Simulation summary

With RPBE//rev-vdW-DF2, we obtain for the reaction Ru(cymene)(tmm)(g) + 14 O2(g) → Ru(s) + 14 CO2(g) + 10 H2(g) (cymene: p-cymene, tmm: trimethylenemethane) (remark: this method missed its lab check, putting depositions too far uphill) a ΔEel for the reaction of -54.23 eV, a reaction Gibbs energy at 200 °C with all gaseous species at partial pressures of 1 bar of -60.53 eV, a reaction Gibbs energy at 300 °C with all gaseous species at partial pressures of 1 bar of -61.54 eV and a reaction Gibbs energy at 400 °C with all gaseous species at partial pressures of 1 bar of -62.58 eV.
With rev-vdW-DF2, we obtain for the reaction MoOCl4(g) + 2 H2(g) → Mo(s) + 1/2 O2(g) + 4 HCl(g) (remark: this method missed its lab check, putting depositions too far uphill) a ΔEel for the reaction of 3.22 eV, a reaction Gibbs energy at 200 °C with all gaseous species at partial pressures of 1 bar of 2.14 eV, a reaction Gibbs energy at 300 °C with all gaseous species at partial pressures of 1 bar of 1.91 eV and a reaction Gibbs energy at 400 °C with all gaseous species at partial pressures of 1 bar of 1.69 eV.
Calculations on the reaction Rh(acac)3(g) + 6 chd(g) → Rh(s) + 11/2 C6H6(g) + 6 CH3C(CH2)OH(g) (acac: acetylacetonate, chd: 1,3-cyclohexadiene) with optB88-vdW//rev-vdW-DF2 (remark: this method missed its lab check, putting depositions too far uphill) yield a ΔEel for the reaction of -0.75 eV, a reaction Gibbs energy at 200 °C with all gaseous species at partial pressures of 1 bar of -4.49 eV, a reaction Gibbs energy at 300 °C with all gaseous species at partial pressures of 1 bar of -5.21 eV and a reaction Gibbs energy at 400 °C with all gaseous species at partial pressures of 1 bar of -5.94 eV.